DFT results

Calculations on the empty Mo site on the Si-terminated C11b MoSi₂(101) surface (ideal cut, lowest-energy termination) with PBEsol (remark: not checked against measurements; its lowest form is Si vacancy plus Si on Mo's site; may depend on the cell's size; this ideal face wouldn't be stable in equilibrium; may not be converged with the cell's size) yield an effective formation energy (against the bulk, stoichiometric crystal at 300 °C) of 0.85 eV.